Formula; Symmetry; System; Functional; Result
Cu2Sr; Fd-3m; lattice parameters set to SrPt2 values; HSE; density of states N(E) averaged over approximately EF ± 0.2 eV 0.397 states/eV per atom
FePdNi4; F-43m; -; PBEsol+SOC; "density of states N(E) averaged over approximately EF ± 0.2 eV 1.197 states/eV per atom; max. atomic spin moment ms 3.033 Bohr magnetons; maximum absolute m_orb over all atomic sites 0.051 Bohr magnetons"
Ni2ReTi3; P4/mmm; [100] axis strained uniaxially by +3%; HSE; "density of states N(E) averaged over approximately EF ± 0.2 eV 0.690 states/eV per atom; elastic strain energy 9.106 meV per atom; uniaxial normal stress (compression negative) 6.864 GPa"
TiMoInC; P63mc; -; LAK; density of states N(E) averaged over approximately EF ± 0.2 eV 0.397 states/eV per atom
AlN2Ti; I41/amd; -; r2SCAN+rVV10; density of states N(E) averaged over approximately EF ± 0.2 eV 0.269 states/eV per atom
Ba2ScSr; P4mm; -; rev-vdW-DF2; density of states N(E) averaged over approximately EF ± 0.2 eV 1.430 states/eV per atom
AgBa2CCo; P4/mmm; -; r²SCAN; density of states N(E) averaged over approximately EF ± 0.2 eV 0.546 states/eV per atom
NbRu2Ge; Fm-3m; -; r²SCAN; "density of states N(E) averaged over approximately EF ± 0.2 eV 1.452 states/eV per atom; Fermi-surface average of vF 1.828 10⁵ m/s; direction-averaged Drude plasma frequency 3.603 eV; bulk resistivity × MFP, directional mean 9.957 10⁻¹⁶ Ω m²"
Ir2Mn; Cmmm; -; BEEF-vdW; "density of states N(E) averaged over approximately EF ± 0.2 eV 1.007 states/eV per atom; spin polarization around the Fermi energy 51.01 %; max. atomic spin moment ms 2.873 Bohr magnetons"
AlGa2Pd2; P-3m1; -; r²SCAN; "density of states N(E) averaged over approximately EF ± 0.2 eV 0.222 states/eV per atom; direction-averaged Drude plasma frequency 5.945 eV; ab-plane unscreened plasma frequency 6.221 eV; c-axis unscreened plasma energy 5.351 eV; bulk resistivity × MFP, directional mean 14.26 10⁻¹⁶ Ω m²; basal-plane ρλ 13.18 10⁻¹⁶ Ω m²"
Zr2CoRh; P4/mmm; -; PBEsol+SOC; "density of states N(E) averaged over approximately EF ± 0.2 eV 1.062 states/eV per atom; max. atomic spin moment ms 1.001 Bohr magnetons; maximum absolute m_orb over all atomic sites 0.064 Bohr magnetons"
AsAuTe4; C2/m; [100] axis strained uniaxially by -0.75%; HSE; density of states N(E) averaged over approximately EF ± 0.2 eV 0.457 states/eV per atom